DFT results

## HfTiSi2 (space group P2_1/m), W_Hf defect, 25% W
DFT (PBEsol) results
length of lattice vector a: 5.049 angstrom
b-axis length: 3.675 angstrom
unit-cell parameter c: 6.569 angstrom
⟨d_NN⟩ (dopant site, 7-fold coordination): 2.625 angstrom
relative change in volume per atom: -2.767 %

## In4AlSb5 (space group Cm), Pb_In defect (site 1 of 4), 1 in 12
r2SCAN meta-GGA results
length of lattice vector a: 15.25 angstrom
b-axis length: 4.609 angstrom
unit-cell parameter c: 11.27 angstrom
⟨d_NN⟩ (dopant site, 4-fold coordination): 2.965 angstrom
relative change in volume per atom: 1.762 %